Calculations on a V_O–2F complex near the a-SiO<sub>2</sub>/a-InGaZnO<sub>4</sub> interface in model 2 (1.8 Å into the a-SiO<sub>2</sub> from interface 2) with HSE06 (remark: one site in one model; not checked against measurements) yield a binding energy (positive if bound) relative to 2 separate atoms of interstitial F 5.4 Å into the amorphous SiO2 (Fermi level at the VBM of amorphous InGaZnO4) of 1.28 eV, a binding energy (positive if bound) relative to 2 separate atoms of interstitial F 5.4 Å into the amorphous SiO2 (Fermi level at mid-gap of amorphous InGaZnO4) of 3.90 eV and a binding energy (positive if bound) relative to 2 separate atoms of interstitial F 5.4 Å into the amorphous SiO2 (Fermi level at the CBM of amorphous InGaZnO4) of 5.31 eV.